Simulation summary

r2SCAN on HSE06 geometries predicts that N at the O position (NO) in anatase (TiO2) (charge +2, spin 1/2, about Cs symmetry, nucleus: Ti with 5 O at 1.84 to 1.96 Å and 1 N at 2.08 Å, 2.08 Å from the atom with the most spin) (remark: this charge is never the stable one; in a test radical the isotropic part was over 25% off the all-electron value) has an isotropic ⁴⁷Ti hyperfine coupling a of 3.98 MHz and an axial ⁴⁷Ti hyperfine coupling b (A∥ = a + 2b) of 0.19 MHz.